formula & case & functional & remark & result \\
\hline
H/Ge(111) at 1 ML coverage (one H atop each surface Ge) & gain peak (mostly the antisymmetric deformation of CH3 bonded to N; the lower in wavenumber of 2 such) in the infrared difference spectrum (after less before, reacting groups only, field normal to the surface, 20 cm-1 line width) of the step Ge-H* + Hf(NMe2)4 → Ge-Hf(NMe2)3* + HNMe2, cell area 1.2 nm² & r²SCAN+rVV10 & the product may have lower forms & harmonic frequency 1466 1/cm \\
ferroelectric Pca2_1 Hf₀.₅Zr₀.₅O₂(001) film sandwiched between Ti-terminated TiN(111) electrodes under short-circuit conditions & 8 cation planes thick, ordered alloy, rock-salt TiN strained to fit the film, abrupt single-domain model, polarization counted from cubic fluorite, with Nb in place of the metal of the electrode's first plane at its top interface & TASK on r²SCAN+rVV10 geometries & not checked against measurements & difference in average electron barrier height of the two interfaces (polarization up minus down) 0.84 eV \\
a-InGaZnO₄ (low density, 4.75 g/cc) & In atom (with a share of the trapped electrons; neighbours O at 2.16, 2.23, 2.25, 2.41 and 2.43 Å; nearest metal Zn at 2.91 Å; 1.75 Å from the defect) at an O vacancy holding one H (charge -1; as H on metal; the missing O was bonded to 3 In; nearest metals In at 1.7 Å, In at 1.7 Å, In at 2.2 Å, Zn at 3.1 Å and Zn at 3.3 Å) & r2SCAN & not checked against measurements; a learned potential made the glass; it may ionize in a larger cell; metals trap two of the electrons, and in HSE06 such forms are almost never as stable as charge +1; without the cell's charged background, about 0.2 eV higher per unit of positive charge; with the core hole its sign may differ & initial-state ΔBE(In 1s) vs. the In mean in the defect-free film 0.08 eV; initial-state ΔBE(In 1s) vs. the same atom without the defect 0.19 eV \\
antipolar orthorhombic (Pbca) HfO2 with Ca on 3.12% of the cation sites and Ta on 6.25% of the cation sites & stress-free, one quasi-random Hf29Ta2CaO64 cell & r²SCAN+rVV10 & - & CN_eff(O) 3.4; average bond length of O 2.126 Å \\